{"formula": "geikielite (magnesium titanate)", "case": "-3.6% uniaxial strain along [1-100]", "xc": "PBEsol+DMFT", "maximum PM-phase persistent d-shell moment [Bohr magnetons]": 0.013, "largest equal-time local magnetic moment of any d shell [Bohr magnetons]": 1.172}
{"formula": "Ru₅Pb₃", "sg": "Cmmm", "xc": "PBEsol+DMFT", "maximum PM-phase persistent d-shell moment [Bohr magnetons]": 1.165, "largest equal-time local magnetic moment of any d shell [Bohr magnetons]": 1.835, "quasiparticle mass enhancement factor m*/mb": 1.977}
{"formula": "NiCo", "sg": "Fddd", "xc": "PBEsol+DMFT", "maximum PM-phase persistent d-shell moment [Bohr magnetons]": 1.126, "largest equal-time local magnetic moment of any d shell [Bohr magnetons]": 1.710, "quasiparticle mass enhancement factor m*/mb": 2.759}
{"formula": "vanadium(III) oxychloride", "sg": "C2/m", "xc": "PBEsol+DMFT", "maximum PM-phase persistent d-shell moment [Bohr magnetons]": 1.971, "largest equal-time local magnetic moment of any d shell [Bohr magnetons]": 2.184}
{"formula": "Ti₈Mo₂NiPt", "sg": "I4/mmm", "xc": "PBEsol+DMFT", "maximum PM-phase persistent d-shell moment [Bohr magnetons]": 0.194, "largest equal-time local magnetic moment of any d shell [Bohr magnetons]": 1.761, "quasiparticle mass enhancement factor m*/mb": 1.194}
{"formula": "Rh4Ni", "sg": "Immm", "xc": "PBEsol+DMFT", "maximum PM-phase persistent d-shell moment [Bohr magnetons]": 0.239, "largest equal-time local magnetic moment of any d shell [Bohr magnetons]": 1.317, "quasiparticle mass enhancement factor m*/mb": 1.384}
{"formula": "CaRu₂O₆", "sg": "P3̄1m", "xc": "PBEsol+DMFT", "maximum PM-phase persistent d-shell moment [Bohr magnetons]": 0.884, "largest equal-time local magnetic moment of any d shell [Bohr magnetons]": 1.895}
{"formula": "FePdCu2", "sg": "P4mm", "case": "-2% uniaxial strain along [100]", "xc": "PBEsol+DMFT", "maximum PM-phase persistent d-shell moment [Bohr magnetons]": 2.583, "largest equal-time local magnetic moment of any d shell [Bohr magnetons]": 2.770}
{"formula": "Fe₄Pd₃Pt", "sg": "C222", "xc": "PBEsol+DMFT", "maximum PM-phase persistent d-shell moment [Bohr magnetons]": 2.769, "largest equal-time local magnetic moment of any d shell [Bohr magnetons]": 2.921}
{"formula": "manganese monosilicide", "sg": "Pm3̄m", "xc": "PBEsol+DMFT", "maximum PM-phase persistent d-shell moment [Bohr magnetons]": 0.397, "largest equal-time local magnetic moment of any d shell [Bohr magnetons]": 1.853, "quasiparticle mass enhancement factor m*/mb": 1.441}
{"formula": "Ta₃V₂", "sg": "I4/mmm", "xc": "PBEsol+DMFT", "maximum PM-phase persistent d-shell moment [Bohr magnetons]": 0.483, "largest equal-time local magnetic moment of any d shell [Bohr magnetons]": 1.904, "quasiparticle mass enhancement factor m*/mb": 1.260}
{"formula": "Ni₂CuMg₃", "sg": "P3̄m1", "xc": "PBEsol+DMFT", "maximum PM-phase persistent d-shell moment [Bohr magnetons]": 0.070, "largest equal-time local magnetic moment of any d shell [Bohr magnetons]": 0.850, "quasiparticle mass enhancement factor m*/mb": 1.185}